Simulation summary

Holes in Cs3BAs2 [C2/c] was studied in HSE06 with spin–orbit coupling, where its absolute Seebeck coefficient S(T = 900 K) at doping level N = 1e+18 cm⁻³ equals 780 μV K⁻¹, its absolute Seebeck coefficient S(T = 900 K) at doping level N = 1e+19 cm⁻³ equals 582 μV K⁻¹, its absolute Seebeck coefficient S(T = 900 K) at doping level N = 1e+20 cm⁻³ equals 384 μV K⁻¹ and its absolute Seebeck coefficient S(T = 900 K) at doping level N = 1e+21 cm⁻³ equals 186 μV K⁻¹.
P-type transport in Nb3 S6 Y1 [No. 193] was studied in HSE06 with spin–orbit coupling, where its absolute Seebeck coefficient S(T = 900 K) at doping level N = 1e+18 cm⁻³ equals 421 μV K⁻¹, its absolute Seebeck coefficient S(T = 900 K) at doping level N = 1e+19 cm⁻³ equals 399 μV K⁻¹, its absolute Seebeck coefficient S(T = 900 K) at doping level N = 1e+20 cm⁻³ equals 222 μV K⁻¹ and its absolute Seebeck coefficient S(T = 900 K) at doping level N = 1e+21 cm⁻³ equals 101 μV K⁻¹.
CB electrons in Mg3 S1 Se2 [No. 71] was studied in HSE06 with spin–orbit coupling, where its absolute Seebeck coefficient S(T = 900 K) at doping level N = 1e+18 cm⁻³ equals -582 μV K⁻¹, its absolute Seebeck coefficient S(T = 900 K) at doping level N = 1e+19 cm⁻³ equals -385 μV K⁻¹, its absolute Seebeck coefficient S(T = 900 K) at doping level N = 1e+20 cm⁻³ equals -197 μV K⁻¹ and its absolute Seebeck coefficient S(T = 900 K) at doping level N = 1e+21 cm⁻³ equals -61 μV K⁻¹.
Within HSE06 with spin–orbit coupling, p-type transport in Ag3 S3 Y1 [No. 148] is found to have an absolute Seebeck coefficient S(T = 900 K) at doping level N = 1e+18 cm⁻³ of 733 μV K⁻¹, an absolute Seebeck coefficient S(T = 900 K) at doping level N = 1e+19 cm⁻³ of 535 μV K⁻¹, an absolute Seebeck coefficient S(T = 900 K) at doping level N = 1e+20 cm⁻³ of 338 μV K⁻¹ and an absolute Seebeck coefficient S(T = 900 K) at doping level N = 1e+21 cm⁻³ of 150 μV K⁻¹.
CB electrons in Ca2 Mg1 O3 [No. 164] was studied in r²SCAN with spin–orbit coupling, where its absolute Seebeck coefficient S(T = 900 K) at doping level N = 1e+18 cm⁻³ equals -703 μV K⁻¹, its absolute Seebeck coefficient S(T = 900 K) at doping level N = 1e+19 cm⁻³ equals -505 μV K⁻¹, its absolute Seebeck coefficient S(T = 900 K) at doping level N = 1e+20 cm⁻³ equals -309 μV K⁻¹ and its absolute Seebeck coefficient S(T = 900 K) at doping level N = 1e+21 cm⁻³ equals -133 μV K⁻¹.
P-type transport in Au1 Cl4 K1 [No. 14] was studied in r²SCAN with spin–orbit coupling (remark: The undoped crystal's own electrons and holes change the coefficient by 10 μV/K or more up to 10¹⁸ per cm³ at 900 K, and the second set's often at heavier doping and lower temperature too. Those values hang on the gap, and on giving electrons and holes the same relaxation time. r2SCAN usually makes a gap too narrow. HSE06 gives these bands a gap of 2.59 eV; The holes are so heavy that they may hop rather than move in bands, which the calculation assumes), where its absolute Seebeck coefficient S(T = 900 K) at doping level N = 1e+18 cm⁻³ equals 763 μV K⁻¹, its absolute Seebeck coefficient S(T = 900 K) at doping level N = 1e+19 cm⁻³ equals 575 μV K⁻¹, its absolute Seebeck coefficient S(T = 900 K) at doping level N = 1e+20 cm⁻³ equals 377 μV K⁻¹ and its absolute Seebeck coefficient S(T = 900 K) at doping level N = 1e+21 cm⁻³ equals 181 μV K⁻¹.
P-type transport in Mo2 O7 Zn1 [No. 4] was studied in r²SCAN with spin–orbit coupling, where its absolute Seebeck coefficient S(T = 900 K) at doping level N = 1e+18 cm⁻³ equals 838 μV K⁻¹, its absolute Seebeck coefficient S(T = 900 K) at doping level N = 1e+19 cm⁻³ equals 639 μV K⁻¹, its absolute Seebeck coefficient S(T = 900 K) at doping level N = 1e+20 cm⁻³ equals 441 μV K⁻¹ and its absolute Seebeck coefficient S(T = 900 K) at doping level N = 1e+21 cm⁻³ equals 243 μV K⁻¹.
Electrons in YMgInS4 [Imma] was studied in HSE06 with spin–orbit coupling, where its absolute Seebeck coefficient S(T = 900 K) at doping level N = 1e+18 cm⁻³ equals -446 μV K⁻¹, its absolute Seebeck coefficient S(T = 900 K) at doping level N = 1e+19 cm⁻³ equals -253 μV K⁻¹ and its absolute Seebeck coefficient S(T = 900 K) at doping level N = 1e+20 cm⁻³ equals -98 μV K⁻¹.